DFT results

We ran r2SCAN meta-GGA on V_SiH_2 near the interface of amorphous SiO2 on amorphous InGaZnO4 (1.8 Å into the a-SiO2 from interface 1) (remark: one site in one model; includes a wider rearrangement of the stack; an unsure charge correction; the same calculation in HSE06 missed its lab check) and found that its transition level above valence band of amorphous InGaZnO4 (0/-2) is 0.92 eV.
We ran HSE06 hybrid DFT on interstitial-type N defect near the boundary of non-crystalline Al2O3 on non-crystalline InGaZnO4 (1.1 Å into the amorphous InGaZnO4 from interface 1, bonded to 1 Ga + 2 O at charge +3, bonded to 1 Al + 1 Ga + 1 O + 1 Zn at charge -1) (remark: one site in one model; a metastable level; the glass itself may hold the carrier; a lower electronic state wasn't relaxed; this method missed its lab check) and found that its transition level above valence band of amorphous InGaZnO4 (+2/+1) is 1.83 eV, its transition level below conduction band of amorphous InGaZnO4 (+2/+1) is 0.80 eV, its transition level above valence band of amorphous Al2O3 (+2/+1) is 1.43 eV and its transition level below conduction band of amorphous Al2O3 (+2/+1) is 4.01 eV.